Simulation summary

Calculations on Hf₂Zr₂CN₃ (space group Pmmm, No. 47) with r²SCAN yield an electronic DOS in a window of about ±0.2 eV centered on the Fermi energy of 0.292 states/eV per atom.
Calculations on Ta₃VPt₄ (space group I4/mmm, No. 139) with AM05 yield an electronic DOS in a window of about ±0.4 eV centered on the Fermi energy of 0.682 states/eV per atom.
With SevenNet-0 (machine-learned potential), we obtain for Na₃Au₂I (space group P4/mmm, No. 123) an isotropic shear modulus μ (Hill approximation) of 9.01 GPa, a Young's modulus (Voigt–Reuss–Hill average) of 23.90 GPa, an elastic constant C11 of 43.42 GPa, an elastic constant C12 of 11.65 GPa, an elastic constant C13 of 14.37 GPa and an elastic constant C33 of 37.84 GPa.
Calculations on CaYIr4 (space group F-43m) with r2SCAN+SOC yield a ΔHf of -0.74 eV per atom.
Calculations on NbAsP (space group C2/m, No. 12) (+2.4% shear strain between [001] and [010]) with r²SCAN (remark: without LO-TO splitting) yield a highest phonon wavenumber at q = 0 (without LO–TO splitting) of 375 cm⁻¹.
With GGA-PBEsol, we obtain for NaBaYWO6 (space group F-43m) a theoretical minimum direct energy gap of 2.488 eV.
With PBEsol+DMFT, we obtain for VTa3CN3 (space group P3m1) a maximum PM-phase persistent d-shell moment of 0.214 μB, a largest instantaneous d-shell moment m_inst of 1.719 μB and a mass enhancement factor of 1.132.
Calculations on ZnO (space group I4/m, No. 87) with r²SCAN yield a ΔHf of -1.52 eV per atom. Experiment gives ZnO (P63mc) a formation enthalpy of -348 kJ/mol (298 K).
With B1WC, we obtain for MgCdZn₂S₄ (space group R3m, No. 160) (-1.2% uniaxial strain along [11-20]) a theoretical minimum direct energy gap of 2.633 eV.
Calculations on InGa₃P₃Sb (space group P3m1, No. 156) with HSE yield a theoretical minimum direct energy gap of 0.362 eV and a hole eff. mass (directional harmonic avg.) of 0.193 mₑ.
Calculations on Pd₃S (space group Cmcm, No. 63) with GGA-PBEsol yield an electronic DOS in a window of about ±0.2 eV centered on the Fermi energy of 0.385 states/eV per atom.
Calculations on Sc₅GaN₆ (space group Pmmm, No. 47) with PET-OMAD-S (machine-learned potential) yield a ΔHf of -1.75 eV per atom.
With GGA-PBEsol, we obtain for CsRbLi₂Te₂ (space group P4mm, No. 99) (on the lattice of CsKLi2Te2) a softest optical mode frequency at q = 0 (negative if unstable) of 53.64 cm⁻¹.
With r²SCAN, we obtain for Rb₂HgSe₂ (space group I4/mmm, No. 139) a ΔHf of -1.00 eV per atom.
Calculations on HfNiSi₂ (space group Pmn2₁, No. 31) with HSE (remark: without LO-TO splitting) yield a highest phonon wavenumber at q = 0 (without LO–TO splitting) of 417 cm⁻¹.
With BLYP, we obtain for V₂CuAl (space group I4/mmm, No. 139) a V/N of 13.8 Å³/atom.
With PET-OMat-S (machine-learned potential), we obtain for Li₂CuRh₃S₆ (space group R3̄, No. 148) a bulk modulus of 86 GPa.
Calculations on GeSiO4 (space group Cmmm) with HSE06+BSE yield a refractive index at 589 nm including excitonic effects of 1.950.
Calculations on BaSrMg₃O₅ (space group Imm2, No. 44) with r²SCAN yield a mean nearest-neighbour (NN) distance of barium for a coordination number of 8 of 2.767 Å.
With revTPSS, we obtain for LaNi₄Cu (space group F4̄3m, No. 216) (remark: doubtful: it includes the strain energy of another functional's geometry) a ΔHf of -0.12 eV per atom. Measurements on LaNi4Cu (P6/mmm) find a formation enthalpy of -34.2 kcal/mol (298 K, aluminum solution calorimetry).
With GGA-PBEsol, we obtain for In₄AlPN₄ (space group Imm2, No. 44) a bulk modulus of 123 GPa.
Calculations on ZrSn₂Se₆ (space group R3̄, No. 148) with r2SCAN+D3(BJ) yield an isotropic shear modulus μ (Hill approximation) of 16.90 GPa, a Young's modulus (Voigt–Reuss–Hill average) of 42.75 GPa, an elastic constant C11 of 95.85 GPa, an elastic constant C12 of 31.86 GPa and an elastic constant C13 of 10.99 GPa.
Calculations on Zr₂PtAl₃ (space group P3m1, No. 156) with BLYP yield an electronic DOS in a window of about ±0.2 eV centered on the Fermi energy of 0.888 states/eV per atom.
With HSE, we obtain for Pb₂Sn₄TeSe₅ (space group C2, No. 5) (remark: doubtful: the cells may differ in a second way, such as a distortion that only some of them made, so their differences needn't come from the stated change) a theoretical energy band gap of 0.22 eV.